When Ba2ZnZrS5 in Cmcm is calculated with r²SCAN, the theoretical density is 4.33 g/cm³, the ΔE vs. competing phases is 87 meV/atom and the crystal binding energy relative to isolated atoms is 4.76 eV per atom. When Cr3TeSe2 (0 1 0) in Cmcm is calculated with r2SCAN+rVV10, the electron work function is 4.76 eV. We ran r2SCAN+U+rVV10 on Ti2SnO6 in P42/mnm and found that its theoretical density is 5.24 g/cm³. We ran r²SCAN on BaMo2O6 in P4/mmm and found that its volume is 13.4 Å³/atom.